Simulation summary

LDA predicts that a superlattice of alternating (110) layers of rock-salt MgO and ZnO (2 and 2 cation planes in turn, stress-free, space group Pmmn, pseudocubic axes a ≤ b, single domain at 0 K and fixed strain) (remark: not checked against measurements; r2SCAN+rVV10 misses the rise in permittivity seen in real (Be,Mg)O films) has an out-of-plane dielectric constant between fields of ±1 MV/cm of 13.9, an out-of-plane polarisation induced by a field of 1 MV/cm of 1.14 μC cm⁻² and an out-of-plane ESD at 1 MV/cm of 0.57 J/cm³.
PBEsol predicts that RP-phase Sr5Ti4O13 co-doped with 1 La and 1 Na at the Sr site per 2 f.u. (lowest-energy configuration found, zero stress, SG P1, ideal RP axes a ≤ b, single-domain, 0 K, strain held fixed) (remark: the same calculation in r2SCAN+rVV10 missed its lab check; functionals disagree on whether it's polar; the cell is polar, so this may be a frozen ferroelectric's response; its symmetry isn't settled) has a dielectric constant along a between fields of ±1 MV/cm of 153, a polarization change ΔP along a under 1 MV/cm applied in the dielectrically stiffer sense of 12.58 μC cm⁻², an energy storage density (ESD) at 1 MV/cm in the stiffer of the ±a directions of 4.61 J/cm³, a dielectric polarisation induced along a by a 1 MV cm⁻¹ field in the higher-permittivity sense of 14.36 μC cm⁻² and a stored energy density at 1 MV/cm along a (softer field polarity) of 4.52 J/cm³.